Calculated properties

yttrium aluminum garnet (Y3Al5O12), Ru substitutional on Y (Ru_Y) | DFT (r2SCAN) | Bader charge of the Ru atom (defect charge +2) 1.95 e | Bader charge of the Ru atom (defect charge -1) 1.27 e | Bader charge of the Ru atom (defect charge -2) 0.66 e | Bader charge of the Ru atom (defect charge -3) 0.24 e